Computed values

Calculations on AlCl3 (C2/m) with r2SCAN+rVV10 (remark: without LO-TO splitting) yield a highest optical phonon frequency at Γ of 448 1/cm.

Calculations on the thallium copper zinc sulfide TlCuZnS<sub>2</sub> (I-4m2) with r2SCAN+rVV10 (remark: without LO-TO splitting) yield a highest optical phonon frequency at Γ of 295 1/cm.